Calculated properties

| formula | space group | method | remark | formation energy [eV atom⁻¹] | experiment |
|---|---|---|---|---|---|
| SnMgCa2N | P4/mmm, tetragonal | r²SCAN | - | -0.82 | - |
| Ga2GeS | I-42d | PET-MAD-S 1.6 (machine-learned potential) | - | -0.36 | - |
| Zn2Cd2CaS5 | R3m, rhombohedral | r²SCAN | - | -1.09 | - |
| Sn2Mn2Ca | I4/mmm, tetragonal | r²SCAN | - | -0.35 | - |
| Co3Cr2VTa6 | Immm, orthorhombic | MACE-MPA-0 (machine-learned potential) | - | -0.07 | - |
| CdAs2 | I4122, tetragonal | SevenNet-0 (machine-learned potential) | - | -0.10 | formation enthalpy = -17.5 kJ/mol (tetragonal, 298 K) |
| SrN6 | Fddd, orthorhombic | r²SCAN | - | -0.23 | formation enthalpy = 1.7 kcal/mol |
| BiPt4Mn4Sb3 | P-43m, cubic | AM05 | doubtful: it includes the strain energy of another functional's geometry | -0.23 | - |